NaMn₆Ge₆ (space group P6/mmm) by r2SCAN (remark: the magnetic order is undecided) -> maximum local magnetic moment 2.66 Bohr magnetons, saturation magnetic polarisation Js 0.00 T, abs((N_↑ − N_↓)/(N_↑ + N_↓)) at EF 0.0 %, energy by which FM order is favored over the best competing order -2 meV per magnetic atom
CsBaAu3Sb2 (space group R-3m) by r2SCAN+rVV10 -> shear modulus μ 11 GPa, modulus of elasticity 29 GPa
Rb₂AcBr₅ (space group Pnma) by HSEsol -> calculated minimum direct band gap 5.56 eV, calculated band gap in the presence of spin-orbit coupling 5.38 eV, mass per unit volume 4.65 g/cm3, E_hull (compound itself excluded from the hull) -23 meV atom⁻¹
PdAs₂O₆ (space group P3̄1m) by HSE06 -> volume 10.5 Å^3/atom